Simulation summary

[r²SCAN+rVV10//rev-vdW-DF2] decomposition of surface-bound H2 to 2 surface-bound hydrogen atoms on Mo(321) already carrying 10.8 F per nm², 1.11 nm² surface supercell (remark: the same calculation in rev-vdW-DF2 missed its lab check on clean surfaces' barriers; it binds differently on the clean surface): transition-state destabilization relative to the clean surface, both energies referenced to the gas (positive = less stable) = 0.81 eV
[r²SCAN+rVV10//rev-vdW-DF2] reaction H2* → 2 H* on Ru(0001) precovered with 1.3 chd per nm², 1.59 nm² cell, chd: 1,3-cyclohexadiene (remark: the same calculation in rev-vdW-DF2 missed its lab check on clean surfaces' barriers; the search may have missed a lower arrangement of the layer; the clean surface's cell may differ in width): transition-state destabilization relative to the clean surface, both energies referenced to the gas (positive = less stable) = 0.20 eV
[RPBE//rev-vdW-DF2] the reaction Rh(CH2CHCH2)3* + O* → Rh(CH2CHCH2)2(CH2CHCH)* + OH* on Rh(111) precovered with 5.1 O per nm², 1.57 nm² cell (remark: the clean surface's cell may differ in width): transition-state destabilization relative to the clean surface, both energies referenced to the gas (positive = less stable) = 0.53 eV
[optB88-vdW//rev-vdW-DF2] SiH2I2(ads) → SiHI2(ads) + H(ads) on MoSi2(112) (tetragonal, Si termination, O precoverage 12.1 nm⁻²), 1.24 nm² surface supercell (remark: the same calculation in rev-vdW-DF2 missed its lab check on clean surfaces' barriers; the layer has a lower arrangement that the search missed; the surface itself rearranges; may include a further rebuilding of the surface; it binds differently on the clean surface): transition-state destabilization relative to the clean surface, both energies referenced to the gas (positive = less stable) = 0.63 eV
[optB88-vdW//rev-vdW-DF2] reaction Ir(EtCp)(cod)* → Ir(cod)* + (EtCp)* on Ir(111) precovered with 5.0 O per nm², 1.61 nm² cell, cod: 1,5-cyclooctadiene (remark: the same calculation in rev-vdW-DF2 missed its lab check on clean surfaces' barriers; the saddle is mainly another motion than the bond's breaking; the clean surface's value is doubtful): transition-state destabilization relative to the clean surface, both energies referenced to the gas (positive = less stable) = -0.15 eV
[r²SCAN+rVV10//rev-vdW-DF2] reaction Ir(EtCp)(cod)* → Ir(cyclo[CH2CH2CHCHCH2CHCHCH])(EtCp)* + H* on Al/Ir-terminated IrAl(110) precovered with 4.5 Al per nm², 1.79 nm² cell, cod: 1,5-cyclooctadiene (remark: the same calculation in rev-vdW-DF2 missed its lab check on clean surfaces' barriers; it binds differently on the clean surface): transition-state destabilization relative to the clean surface, both energies referenced to the gas (positive = less stable) = -1.51 eV
[r²SCAN+rVV10//rev-vdW-DF2] reaction Cu(hfac)2* → Cu(hfac)* + hfac* on Al-terminated θ-CuAl2(001) precovered with 15.9 Al per nm², 1.83 nm² cell, hfac: hexafluoroacetylacetonate (remark: the same calculation in rev-vdW-DF2 missed its lab check on clean surfaces' barriers; it binds differently on the clean surface): transition-state destabilization relative to the clean surface, both energies referenced to the gas (positive = less stable) = 1.36 eV
[r²SCAN+rVV10//rev-vdW-DF2] the reaction AlH3(N(CH3)3)* → AlH3* + N(CH3)3* on Al/Ni-terminated NiAl(110) precovered with 8.5 CO per nm², 0.94 nm² cell (remark: the same calculation in rev-vdW-DF2 missed its lab check on clean surfaces' barriers; only an estimate, as no saddle converged; the clean surface's value is doubtful): transition-state destabilization relative to the clean surface, both energies referenced to the gas (positive = less stable) = 1.81 eV